Computed values

CaPtAl(10-10) surface (P-62m) (5.9-Å-thick slab) was studied in r²SCAN, where its nearest-neighbor distance averaged over all atoms equals 2.690 Å, its geometric slab thickness excluding atomic radii equals 5.030 Å and its separation of the closest pair of atoms equals 2.537 Å. The (110) surface of RuCoCu2 (P4/mmm) (5.3 Å film) was studied in PBEsol, where its nearest-neighbor distance averaged over all atoms equals 2.445 Å, its geometric slab thickness excluding atomic radii equals 3.506 Å and its separation of the closest pair of atoms equals 2.378 Å. Fe4Co(0 1 0) surface (Fmmm) (5.9-Å-thick slab) was studied in PBEsol, where its nearest-neighbor distance averaged over all atoms equals 2.403 Å, its geometric slab thickness excluding atomic radii equals 3.994 Å and its separation of the closest pair of atoms equals 2.352 Å. Within HSE06, Cd4HgSe5(1 0 0) surface (I-4m2) (4.3-Å-thick slab) is found to have a nearest-neighbor distance averaged over all atoms of 2.577 Å, a geometric slab thickness excluding atomic radii of 2.704 Å and a separation of the closest pair of atoms of 2.574 Å. Pb2Sn2SSe3(1 1 0) surface (P4mm) (6.0-Å-thick slab) was studied in PBEsol, where its nearest-neighbor distance averaged over all atoms equals 2.697 Å, its geometric slab thickness excluding atomic radii equals 2.881 Å and its separation of the closest pair of atoms equals 2.655 Å. Within PBEsol, a (11-20) slab of CoPt2Ni2Si4 (thickness ≈ 8 Å, Ir substituted for the outermost Co) is found to have a nearest-neighbor distance averaged over all atoms of 2.289 Å, an out-of-plane distance between the outermost atoms of 6.352 Å and a first-neighbor distance from a substitutional site to the film's host atoms of 2.305 Å. WMo2AlN4(11-20) surface (P3m1) (7.4-Å-thick slab) was studied in r²SCAN, where its nearest-neighbor distance averaged over all atoms equals 1.927 Å, its geometric slab thickness excluding atomic radii equals 6.373 Å and its separation of the closest pair of atoms equals 1.815 Å. ZrNi2Si(10-10) surface (P63/mmc) (6.8-Å-thick slab) was studied in r²SCAN, where its nearest-neighbor distance averaged over all atoms equals 2.395 Å, its geometric slab thickness excluding atomic radii equals 5.407 Å and its separation of the closest pair of atoms equals 2.311 Å. Within r²SCAN, the (010) surface of brookite TiO2 (Pbca) (13.8 Å film) is found to have a nearest-neighbor distance averaged over all atoms of 1.874 Å, a geometric slab thickness excluding atomic radii of 13.41 Å and a separation of the closest pair of atoms of 1.793 Å. Within PBEsol, β-USi2(11-20) surface (10.0-Å-thick slab) is found to have a nearest-neighbor distance averaged over all atoms of 2.512 Å, a geometric slab thickness excluding atomic radii of 8.091 Å and a separation of the closest pair of atoms of 2.287 Å. Within PBEsol, a (10-10) slab of AuBi (thickness ≈ 12 Å, Sn substituted for the outermost Bi) is found to have a nearest-neighbor distance averaged over all atoms of 2.824 Å, an out-of-plane distance between the outermost atoms of 9.867 Å and a first-neighbor distance from a substitutional site to the film's host atoms of 2.836 Å. Within r²SCAN, V7Cr(1 0 0) surface (I4/mmm) (8.3-Å-thick slab) is found to have a nearest-neighbor distance averaged over all atoms of 2.431 Å, a geometric slab thickness excluding atomic radii of 6.189 Å and a separation of the closest pair of atoms of 2.376 Å. Sc3CoAg2(0 1 0) surface (Cmmm) (20.5-Å-thick slab) was studied in r²SCAN, where its nearest-neighbor distance averaged over all atoms equals 2.734 Å, its geometric slab thickness excluding atomic radii equals 18.68 Å and its separation of the closest pair of atoms equals 2.505 Å. Within HSE06, RhAsS(0 1 0) surface (Pca21) (17.3-Å-thick slab) is found to have a nearest-neighbor distance averaged over all atoms of 2.297 Å, a geometric slab thickness excluding atomic radii of 15.64 Å and a separation of the closest pair of atoms of 2.230 Å. RhCu3(1 0 0) surface (I4/mmm) (7.3-Å-thick slab) was studied in r²SCAN, where its nearest-neighbor distance averaged over all atoms equals 2.525 Å, its geometric slab thickness excluding atomic radii equals 5.462 Å and its separation of the closest pair of atoms equals 2.514 Å. Within PBEsol, the (110) surface of Fe2CoAl (F-43m) (6.0 Å film) is found to have a nearest-neighbor distance averaged over all atoms of 2.401 Å, a geometric slab thickness excluding atomic radii of 4.278 Å and a separation of the closest pair of atoms of 2.373 Å. A two-dimensional crystal of CrMnSe4 (P2/m) (1-layer) was studied in r²SCAN+rVV10, where its nearest-neighbor distance averaged over all atoms equals 2.473 Å, its out-of-plane distance between the outermost atoms equals 2.961 Å, its length of lattice vector a equals 3.465 Å and its lattice parameter b equals 5.984 Å. AgSn4(1 0 1) surface (P4/nbm) (4.4-Å-thick slab) was studied in r²SCAN, where its nearest-neighbor distance averaged over all atoms equals 2.835 Å, its geometric slab thickness excluding atomic radii equals 2.880 Å and its separation of the closest pair of atoms equals 2.811 Å. Within r²SCAN, Nb5In(1 1 0) surface (P4/mmm) (9.6-Å-thick slab) is found to have a nearest-neighbor distance averaged over all atoms of 2.755 Å, a geometric slab thickness excluding atomic radii of 8.138 Å and a separation of the closest pair of atoms of 2.642 Å. WPt3(10-10) surface (P63/mmc) (9.5-Å-thick slab) was studied in r²SCAN, where its nearest-neighbor distance averaged over all atoms equals 2.665 Å, its geometric slab thickness excluding atomic radii equals 7.743 Å and its separation of the closest pair of atoms equals 2.597 Å. Within r²SCAN, HfTi2Si2(1 0 0) surface (P4/mbm) (6.9-Å-thick slab) is found to have a nearest-neighbor distance averaged over all atoms of 2.538 Å, a geometric slab thickness excluding atomic radii of 5.458 Å and a separation of the closest pair of atoms of 2.401 Å. RbAuBr4(0 0 1) surface (P21/c) (8.7-Å-thick slab) was studied in HSE06, where its nearest-neighbor distance averaged over all atoms equals 2.634 Å, its geometric slab thickness excluding atomic radii equals 7.670 Å and its separation of the closest pair of atoms equals 2.432 Å. Co3Ni(1 0 0) surface (Pmmn) (11.9-Å-thick slab) was studied in r²SCAN, where its nearest-neighbor distance averaged over all atoms equals 2.413 Å, its geometric slab thickness excluding atomic radii equals 10.04 Å and its separation of the closest pair of atoms equals 2.379 Å. Within HSE06, the (100) surface of SrCaMgAsSb (Cmc21) (6.7 Å film) is found to have a nearest-neighbor distance averaged over all atoms of 2.803 Å, a geometric slab thickness excluding atomic radii of 4.815 Å and a separation of the closest pair of atoms of 2.563 Å.